First-principles data

r2SCAN gives MgMo9Zn7Al18Ge in P1 a net magnetic moment μ of 0.0 Bohr magnetons per atom.

r2SCAN gives NaZrTi4NbSi10As2 in Pmm2 a net magnetic moment μ of 0.0 Bohr magnetons per atom.

r2SCAN gives Ba3SiTeSe4 in P4/ncc a net magnetic moment μ of 0.0 Bohr magnetons per atom.

r2SCAN predicts that Ni2Po in P-3m1 has a net magnetic moment μ of 0.0 Bohr magnetons per atom.

HSE06 predicts that BeCN2 in I-4m2 has a net magnetic moment μ of 0.0 Bohr magnetons per atom.

r²SCAN+U+rVV10 gives Cu4WO5 in I4 a net magnetic moment μ of 0.0 Bohr magnetons per atom.

r2SCAN predicts that Hf4Ta8CuC10 in P2/m has a net magnetic moment μ of 0.0 Bohr magnetons per atom.

HSE06 predicts that ordered W0.5Mo0.5O3 in P-43m has a net magnetic moment μ of 0.0 Bohr magnetons per atom.

r²SCAN+D4 predicts that boron monoselenide in R-3m has a net magnetic moment μ of 0.0 Bohr magnetons per atom.

r2SCAN gives Al12Hf35N25 in Amm2 (remark: the magnetic order is undecided) a net magnetic moment μ of 0.0 Bohr magnetons per atom.

r2SCAN gives Cr3Si-type Nb3Sb a net magnetic moment μ of 0.0 Bohr magnetons per atom.

r2SCAN gives beryllium pyrophosphate in Pnma a net magnetic moment μ of 0.0 Bohr magnetons per atom.